Calculated properties

Q: What does r2SCAN meta-GGA give for an O vacancy with 2 neighboring O replaced by 2 N, near the a-HfO2/a-SiO2 interface (1.2 Å into the amorphous HfO2 from interface 1) (remark: one site in one model; a metastable level in HSE06; involves a charge at which two N have bonded as N2 or its anion; the defect moves or rebonds away from this site; a nearby site is lower; a lower state of another sort isn't counted; includes a wider rearrangement of the stack; an unsure charge correction; the same calculation in HSE06 missed its lab check)?
A: The E(+5/+4) − EV, with EV of amorphous HfO2 is 1.87 eV.

Q: What does HSE06 hybrid DFT give for O_i near the a-HfO2/a-Al2O3 interface (3.2 Å into the amorphous HfO2 from interface 2, bonded to 1 Al + 1 Hf + 1 O at charge +2, bonded to 1 Al + 2 Hf at charge -2) (remark: one site in one model; the glass itself may hold the carrier; includes a wider rearrangement of the stack; not converged with the cell's size; its depth differs with its charge; this method missed its lab check)?
A: The E(+2/+1) − EV, with EV of amorphous HfO2 is 0.60 eV, the depth of the (+2/+1) defect level below the conduction band edge of amorphous HfO2 is 4.95 eV, the E(+2/+1) − EV, with EV of amorphous Al2O3 is 0.34 eV and the depth of the (+2/+1) defect level below the conduction band edge of amorphous Al2O3 is 5.09 eV.

Q: What does HSE06 hybrid DFT give for near-interfacial arsenic vacancy in the HfO2/GaAs(110) system (5.0 Å into the GaAs from interface 1, the upper (110) face of GaAs against HfO2, at a site bonded to 4 Ga) (remark: one site in one model; one charge is only metastable; this method missed its lab check)?
A: The E(+2/+1) − EV, with EV of amorphous HfO2 is 3.12 eV and the depth of the (+2/+1) defect level below the conduction band edge of amorphous HfO2 is 2.44 eV.